compound & space group & functional & result \\
\hline
Sc2Au3In & P-3m1 & HSE & electronic DOS in a window of about ±0.4 eV centered on the Fermi energy 0.401 states/eV per atom \\
Sr$_2$Ca$_6$Si$_3$Ge & Pm & r²SCAN & formation energy from the elements -0.58 eV atom⁻¹ \\